Calculated properties

crystal & system & functional & remark & result \\
\hline
C DB backed by three Si atoms near the interface of SiO$_2$ with the polar faces of 4H-SiC, interface model 3 & 0.7 Å into the 4H-SiC from interface 2, the C face, (000-1), of 4H-SiC against SiO2, total charge 0, reaction: C-H → bare C + H in a nearby bond & HSE06 & one path at one site in one model; the bonds that change differ from those named; this method missed its lab check & forward barrier height 3.72 eV; back-reaction barrier, E$_b$,rev 0.33 eV; reaction energy 3.39 eV \\
hydroxylated hexagonal La2O3(0001), with 10.0 OH per nm² & reaction O-H* + O-Ta(NtBu)(NEt2)2* → (O)2Ta(NtBu)(NEt2)* + HNEt2 (later ligand exchange; following O-H* + Ta(NtBu)(NEt2)3 → O-Ta(NtBu)(NEt2)2* + HNEt2; the grafted Ta is bonded to one O and one OH of the surface), 1.20 nm² cell & r2SCAN+rVV10 & may be largely strain; other bonds change too & change in the reaction energy on including ZPE, with the products fully separated 0.06 eV \\
scission by aqueous OH⁻ of the Ti–N bond in a TiF$_3$-NHTi(OH)$_3$ cluster modeling the oxidized surface of titanium nitride & 3 more waters included explicitly, 1 mol dm⁻³ etchant, proceeds by hydrolysis & ωB97M-V/SMD//B3LYP-D4 & this method missed its lab check; rough, as its top isn't a saddle; the metal has fewer neighbors than in many solids, so may react far more easily than its film; the metal may hold too few waters; ωB97M-V's barriers on metals are below measured ones; forms with a further bridge, which can be much lower, were left out & gas-phase electronic energy term in the Gibbs free energy barrier ΔG‡ at 25 °C -46.0 kJ/mol; continuum solvation contribution to ΔG‡ at 25 °C 79.7 kJ/mol; ZPE contribution to ΔG‡ at 25 °C -5.0 kJ/mol; thermal enthalpy contribution to ΔG‡ at 25 °C -0.4 kJ/mol; activation entropy term −TΔS‡ at 25 °C -1.6 kJ/mol \\
Si(100)-(2×1) with 0.5 ML NH$_2$ and 0.5 ML H (one of each on every dimer, NH$_2$ all on one side of the row) & band of the wag of NH2 bonded to Si (4 modes per cell), 1.2 nm² surface cell & PBEsol & not checked against measurements; rough, from few k-points & total in-plane IR intensity per cell (both components added) 910 km/mol \\
amorphous indium gallium oxide with an atomic In:Ga ratio of 1:1 & O atom (bonded to 1 In and 2 Ga at 1.84 to 2.10 Å), non-defective cell, melt-quench realization 7 & r²SCAN & such values missed their lab check; a learned potential made the glass & C_Q(¹⁷O) 4.69 MHz; quadrupolar asymmetry parameter η$_Q$ 0.27 \\
[WO$_4$]²⁻(aq) + C$_4$H$_6$O$_5$(aq) ⇌ [WO$_2$(C$_4$H$_3$O$_5$)(OH)]²⁻(aq) + H$_2$O & ligand, in any protonation state: L-malate & DLPNO-CCSD(T)/CBS//B3LYP-D4 plus ωB97M-V/SMD solvation with no outer waters & not checked against measurements, and ωB97M-V/SMD's mean absolute error on binding constants is 9.3 log units & log K$_{eq}$ at 25 °C 13.9 \\
O_i in the interfacial region of HfSiO$_4$ on Si(001) & 7.1 Å into the amorphous HfSiO4 from interface 2, the lower (001) face of Si against HfSiO4, bonded to 1 Hf + 1 O at charge 0, bonded to 1 Hf + 1 Si at charge -2 & HISS & one site in one model; one charge is only metastable; the same calculation in HSE06 missed its lab check & defect level (0/-2) above E$_V$ of silicon -1.38 eV \\
Sb adatom at a close-packed Rh(100) step & - & transition-state theory on r2SCAN+rVV10 with PBEsol's prefactor & this method missed its lab check on barriers; the program warned about an electronic state; the slab's magnetism may be an artefact & terrace hopping rate per path at 25 °C 3.6e-06 s⁻¹; terrace hopping rate per path at 100 °C 0.014 s⁻¹; terrace hopping rate per path at 250 °C 170 s⁻¹; terrace hopping rate per path at 400 °C 33000 s⁻¹ \\
bare MgO(100) & O atom (in C5HF6O2; bonded to C, and to Mg of the surface; accepting an H bond from O; one of 2 alike) of reacted hexafluoroacetylacetone (enol) (split into C5HF6O2 (on Mg) and H (on O)), coverage 0.71 per nm² & r2SCAN ΔSCF on r2SCAN+rVV10 geometries & its lab check passed, but had no case like this; other products may be lower; less sure, as electrons probably drifted into a level that the hole pulls down & binding energy E$_b$ of the oxygen 1s level with respect to the vacuum level of the surface without adsorbates (calibrated to one measured line) 536.42 eV; O 1s BE shift from the substrate signal 2.55 eV; screening component of the substrate-referenced oxygen 1s binding-energy shift 0.01 eV \\
borophosphosilicate glass with three B and two P to 14 Si (modelled as Si28B6P4O75) & reaction Si-O + HCl → Si-Cl + H-O of one molecule with one Si-O bond, at one 1.61 Å bond picked for a low transition state, with the attacked Si bonded to 4 O, and the leaving O to 2 Si at an angle of 140° to the bond & PBE0-D3(BJ) on r2SCAN+rVV10 geometries & the glass is a bond-switching model; the attacked bond doesn't fully break & computed Γ-point band gap of the product supercell 6.68 eV \\
a parallel bilayer of MgBr2 in AbC AbC stacking & sites lettered from the bottom, anions in capitals & optB86b-vdW & not checked against measurements; sensitive to the choice of valence shells & interlayer spacing d (between the facing atomic planes) 3.247 Å \\
wurtzite GaN & As-As pair (As$_\text{N}$–As$_\text{N}$), M$_{tot}$ = 0 μ_B at q = +2, M$_{tot}$ = 1 μ_B at q = +1 & DD-r2SCAN & - & configuration-coordinate difference ΔQ between the q = +2 and q = +1 equilibrium geometries 3.91 amu^½ Å; max. atomic displacement, +2/+1 0.26 Å \\
shorted FeCAP made of (001)-oriented Pca21 HfO$_2$ and W(110) electrodes & 8 cation planes thick, bcc W strained to fit the film, abrupt single-domain model, polarization counted from cubic fluorite, with 1/2 O removed and 1/2 N added for each outermost cation at its top interface, at the top electrode & PBEsol on r2SCAN+rVV10 geometries & the same calculation in r2SCAN+rVV10 missed its lab check; includes any change in the interface's bonding & change in electron Schottky barrier height on polarization reversal (P away from minus toward the electrode) 0.35 eV \\
Cl-passivated Ge(001)-(2×1) & reaction GeH4(g) + Cl* → GeH3* + HCl(g) (exchange with a surface group; the two bonds swap partners) at a surface Ge atom, 2.56 nm² supercell & transition-state theory on RPBE//r2SCAN+rVV10 & not checked against measurements & log10 of the rate in s⁻¹ per unoccupied site for gas-phase reactant at 1 Torr crossing the barrier at 300 °C -15.4; log10 of the rate in s⁻¹ per unoccupied site for gas-phase reactant at 1 Torr crossing the barrier at 400 °C -12.6; log10 of the rate in s⁻¹ per unoccupied site for gas-phase reactant at 1 Torr crossing the barrier at 500 °C -10.5 \\
aqueous conversion of [WO2(C2H2O3)(OH)2]²⁻ (distorted octahedral, singlet, ligand bound by 1 alcohol O and 1 carboxyl O) to [WO3(C2H2O3)]²⁻ (trigonal bipyramidal, singlet, ligand bound by 1 alcohol O and 1 carboxyl O) & balanced by liquid water; ligand, in any protonation state: glycolate & r2SCAN-D4/SMD//B3LYP-D4 with no outer waters & not checked against measurements & standard Gibbs energy change at 25 °C -10.7 kJ/mol \\
hydroxylated (001) surface of anatase TiO$_2$ with 4.7 terminal OH groups per nm² & O atom (in C6H18N3O3Ti; bonded to O and C, and to Ti of the surface) of the adsorbed product of the step O-Ti(NMe2)3* + O3 → O-Ti(NMe2)2(NMeCH2-OOOH)* (earlier: Ti(NMe2)4 binds at O-H and loses NMe2 as HNMe2), coverage = 0.78/nm2 & r2SCAN+rVV10 & the real surface's full reconstruction is left out; the product may have lower forms & r(O-O) 1.45 Å; O-C bond distance 1.51 Å; O–Ti bond length to the surface 2.34 Å; vertical position with respect to the top non-H surface atom prior to adsorption 0.7 Å \\